DFT results

[r²SCAN+rVV10, for the best-conducting or the mean polarisation] Li2Sr3Nb4O13 (I4/mmm): energy ħω_pl of the lowest plasma resonance (highest-conductivity or mean polarisation) = 1.79 eV
[r²SCAN, for the best-conducting or the mean polarisation] Ba4Ta25O40 (P2/m) (remark: above a zero of ε1 at 0.72 eV that is too damped to count): energy ħω_pl of the lowest plasma resonance (highest-conductivity or mean polarisation) = 13.88 eV
[r²SCAN+rVV10, for the best-conducting or the mean polarisation] Y4ZnTe3 (Pm-3m) (remark: above a zero of ε1 at 1.96 eV that is too damped to count): energy ħω_pl of the lowest plasma resonance (highest-conductivity or mean polarisation) = 15.22 eV
[r²SCAN, for the best-conducting or the mean polarisation] CsCl-type TiCo (remark: above a zero of ε1 at 1.08 eV that is too damped to count): energy ħω_pl of the lowest plasma resonance (highest-conductivity or mean polarisation) = 8.72 eV
[r²SCAN, for the best-conducting or the mean polarisation] FeSiB (Cmcm) (remark: above a zero of ε1 at 1.89 eV that is too damped to count): energy ħω_pl of the lowest plasma resonance (highest-conductivity or mean polarisation) = 21.79 eV
[PBEsol, for the best-conducting or the mean polarisation] La4SbTe2 (I-42d), wavelength: 633, thickness: 10 (remark: above a zero of ε1 at 0.11 eV that is too damped to count): energy ħω_pl of the lowest plasma resonance (highest-conductivity or mean polarisation) = 1.97 eV
[r²SCAN, for the best-conducting or the mean polarisation] Co2MnSn (Fm-3m) (remark: above a zero of ε1 at 1.30 eV that is too damped to count): energy ħω_pl of the lowest plasma resonance (highest-conductivity or mean polarisation) = 14.87 eV
[r²SCAN+rVV10, for the best-conducting or the mean polarisation] Sc4TeS2 (Cmcm) (remark: above a zero of ε1 at 2.59 eV that is too damped to count): energy ħω_pl of the lowest plasma resonance (highest-conductivity or mean polarisation) = 18.00 eV
[r²SCAN, for the best-conducting or the mean polarisation] Sc5Bi4Te (I4/m) (remark: above a zero of ε1 at 0.65 eV that is too damped to count): energy ħω_pl of the lowest plasma resonance (highest-conductivity or mean polarisation) = 15.57 eV
[r²SCAN, for the best-conducting or the mean polarisation] Hf3TaRu4 (P4/mmm) (remark: above a zero of ε1 at 1.18 eV that is too damped to count): energy ħω_pl of the lowest plasma resonance (highest-conductivity or mean polarisation) = 15.72 eV
[r²SCAN+rVV10, for the best-conducting or the mean polarisation] Sc2Te (Pnma) (remark: above a zero of ε1 at 0.65 eV that is too damped to count): energy ħω_pl of the lowest plasma resonance (highest-conductivity or mean polarisation) = 15.98 eV
[r²SCAN, for the best-conducting or the mean polarisation] Nd2Hg5 (Ibam): energy ħω_pl of the lowest plasma resonance (highest-conductivity or mean polarisation) = 11.38 eV